Calculated properties

Calculations on W2Ta2GeSi7 (Pm, no. 6) (2 + 2 superlattice) with SevenNet-l3i5 (machine-learned potential) yield a G_VRH of 92.23 GPa, an E_VRH of 243.5 GPa, a VRH Poisson's ratio of 0.320, a vL (polycrystal) of 6.010 km/s, an isotropic aggregate VS of 3.092 km/s and an elastic Debye temperature θD of 424.4 K. Calculations on Co6VTa (Cmme, no. 67) (2 + 2 superlattice) with MACE-MPA-0 (machine-learned potential) yield a G_VRH of 91.64 GPa, an E_VRH of 240.0 GPa, a VRH Poisson's ratio of 0.309, a vL (polycrystal) of 5.669 km/s, an isotropic aggregate VS of 2.978 km/s and an elastic Debye temperature θD of 436.0 K. Calculations on V2TiHfC2N2 (P4/mmm, no. 123) (1 + 1 superlattice) with PET-OMat-S (machine-learned potential) yield a G_VRH of 178.1 GPa, an E_VRH of 436.5 GPa, an elastic modulus C11 of 468.4 GPa, an elastic modulus C12 of 167.9 GPa, an elastic modulus C13 of 122.1 GPa and an elastic modulus C33 of 635.0 GPa. Calculations on LuScPBi (P2/m, no. 10) (1 + 1 superlattice) with PET-OMat-S (machine-learned potential) yield a G_VRH of 23.11 GPa, an E_VRH of 62.60 GPa, a VRH Poisson's ratio of 0.354, a vL (polycrystal) of 3.584 km/s, an isotropic aggregate VS of 1.702 km/s and an elastic Debye temperature θD of 197.8 K. With MACE-MPA-0 (machine-learned potential), we obtain for Nb2AsP (Pmn2_1, no. 31) (2 + 2 superlattice) a G_VRH of 101.0 GPa, an E_VRH of 258.1 GPa, a VRH Poisson's ratio of 0.279, a vL (polycrystal) of 6.690 km/s, an isotropic aggregate VS of 3.706 km/s and an elastic Debye temperature θD of 483.1 K. With MEAM (force field), we obtain for MnFe6Co (Amm2) a G_VRH of 79.43 GPa, an E_VRH of 207.6 GPa, a VRH Poisson's ratio of 0.307, a vL (polycrystal) of 5.977 km/s, an isotropic aggregate VS of 3.156 km/s and an elastic Debye temperature θD of 462.9 K. With PET-OMat-S+D3(BJ) (machine-learned potential), we obtain for V2Cs2I3Br3 (P-6m2, no. 187) (1 + 1 superlattice) a G_VRH of 6.57 GPa, an E_VRH of 17.14 GPa, a highest Gamma-point phonon wavenumber of the calculated cell of 255.7 cm-1, a VRH Poisson's ratio of 0.303, a vL (polycrystal) of 2.245 km/s and an isotropic aggregate VS of 1.193 km/s. With PET-OMAD-S (machine-learned potential), we obtain for AlIn3PNSb2 (Pmm2, no. 25) (1 + 1 superlattice) a G_VRH of 15.12 GPa, an E_VRH of 42.00 GPa and a highest Gamma-point phonon wavenumber of the calculated cell of 492.2 cm-1. Calculations on BiAuBa (P6_3/mmc, no. 194) with GGA-PBE yield a G_VRH of 21.13 GPa, an E_VRH of 53.69 GPa, an elastic modulus C11 of 88.22 GPa, an elastic modulus C12 of 42.41 GPa, an elastic modulus C13 of 17.23 GPa and an elastic modulus C33 of 47.95 GPa. Calculations on TiSnO4 (P-421m) (2 + 2 superlattice) with rigid-ion Morse (force field) yield a G_VRH of 125.5 GPa, an E_VRH of 316.4 GPa, a VRH Poisson's ratio of 0.260, a vL (polycrystal) of 8.242 km/s, an isotropic aggregate VS of 4.694 km/s and an elastic Debye temperature θD of 694.3 K. Calculations on PtNiCo2Ge2Si2 (Pmm2, no. 25) (1 + 1 superlattice) with PET-OMat-S (machine-learned potential) (remark: doubtful) yield a G_VRH of 56.46 GPa, an E_VRH of 152.3 GPa, an elastic modulus C11 of 187.8 GPa, an elastic modulus C12 of 165.4 GPa, an elastic modulus C13 of 126.1 GPa and an elastic modulus C33 of 322.0 GPa. Calculations on PdPtSi2 (Pmc2_1, no. 26) with MACE-MPA-0 (machine-learned potential) yield a G_VRH of 62.73 GPa, an E_VRH of 167.2 GPa and a highest Gamma-point phonon wavenumber of the calculated cell of 347.8 cm-1. With PET-OMat-S (machine-learned potential), we obtain for RhYAs (I4_1md, no. 109) a G_VRH of 26.68 GPa, an E_VRH of 74.14 GPa, an elastic modulus C11 of 123.6 GPa, an elastic modulus C12 of 90.66 GPa, an elastic modulus C13 of 111.8 GPa and an elastic modulus C33 of 172.9 GPa. With MACE-MPA-0 (machine-learned potential), we obtain for BiLa4SbO4 (P4/mmm, no. 123) (1 + 1 superlattice) a G_VRH of 30.09 GPa, an E_VRH of 79.00 GPa, a VRH Poisson's ratio of 0.312, a vL (polycrystal) of 4.030 km/s, an isotropic aggregate VS of 2.104 km/s and an elastic Debye temperature θD of 245.7 K. With rigid-ion Morse (force field), we obtain for SnTiSrBaO6 (P4/mmm, no. 123) (2 + 2 superlattice) a G_VRH of 92.78 GPa, an E_VRH of 233.0 GPa, an elastic modulus C11 of 256.9 GPa, an elastic modulus C12 of 107.7 GPa, an elastic modulus C13 of 109.7 GPa and an elastic modulus C33 of 263.7 GPa. Calculations on Nb2TaC3 (Cm, no. 8) with MACE-MPA-0 (machine-learned potential) yield a G_VRH of 84.05 GPa, an E_VRH of 231.8 GPa and a highest Gamma-point phonon wavenumber of the calculated cell of 495.3 cm-1. With PET-OMat-S (machine-learned potential), we obtain for FeCoPt4Ni2 (Pmmm) (1 + 1 superlattice) a G_VRH of 107.7 GPa, an E_VRH of 266.0 GPa, a VRH Poisson's ratio of 0.235, a vL (polycrystal) of 4.421 km/s, an isotropic aggregate VS of 2.601 km/s and an elastic Debye temperature θD of 363.1 K. With CHGNet 0.3.0 (machine-learned potential), we obtain for NbTaV2O8 (P-4m2, no. 115) (1 + 1 superlattice) a G_VRH of 18.67 GPa, an E_VRH of 53.50 GPa and a VRH Poisson's ratio of 0.433. With MACE-MPA-0+D3(BJ) (machine-learned potential), we obtain for AgNaO (Pmmm, no. 47) (1 + 1 superlattice) a G_VRH of 33.22 GPa, an E_VRH of 81.00 GPa, a highest Gamma-point phonon wavenumber of the calculated cell of 532.6 cm-1, a VRH Poisson's ratio of 0.219, a vL (polycrystal) of 4.189 km/s and an isotropic aggregate VS of 2.513 km/s. Calculations on InSc2AlO6 (R3) with MACE-MPA-0 (machine-learned potential) yield a G_VRH of 82.39 GPa, an E_VRH of 213.5 GPa, an elastic modulus C11 of 304.7 GPa, an elastic modulus C12 of 142.7 GPa, an elastic modulus C13 of 103.4 GPa and an elastic modulus C33 of 269.9 GPa. With EAM (force field), we obtain for PtFeNi6 (Fm-3m, no. 225) (1 + 1 superlattice) a G_VRH of 73.18 GPa and an E_VRH of 195.1 GPa. With MACE-MPA-0 (machine-learned potential), we obtain for Y2MnNiCo2 (Pmma) (1 + 1 superlattice) a G_VRH of 36.09 GPa, an E_VRH of 96.62 GPa, a VRH Poisson's ratio of 0.338, a vL (polycrystal) of 4.543 km/s, an isotropic aggregate VS of 2.245 km/s and an elastic Debye temperature θD of 298.9 K. Calculations on Pd2NiPtGe4 (Pm) (1 + 1 superlattice) with MACE-MPA-0 (machine-learned potential) yield a G_VRH of 44.23 GPa, an E_VRH of 118.5 GPa, a highest Gamma-point phonon wavenumber of the calculated cell of 231.8 cm-1, a VRH Poisson's ratio of 0.340, a vL (polycrystal) of 4.300 km/s and an isotropic aggregate VS of 2.118 km/s. With PET-OMAD-S (machine-learned potential), we obtain for KRbCl2 (P4/mmm, no. 123) (3 + 3 superlattice) a G_VRH of 10.65 GPa, an E_VRH of 27.23 GPa, a VRH Poisson's ratio of 0.278, a vL (polycrystal) of 3.442 km/s, an isotropic aggregate VS of 1.909 km/s and an elastic Debye temperature θD of 209.1 K. In the lab, K0.5Rb0.5Cl (alloy, rock salt, Fm-3m) shows a shear modulus of 8.34 GPa (300 K, Hill average from single-crystal constants, resonance), a Poisson's ratio of 0.288 (300 K, Hill average from single-crystal constants, resonance), a longitudinal speed of sound of 3.393 km/s (300 K, Hill average from single-crystal constants, resonance), a transverse speed of sound of 1.851 km/s (300 K, Hill average from single-crystal constants, resonance) and a Debye temperature of 191 K (300 K, from elastic constants, Hill average from single-crystal constants, resonance).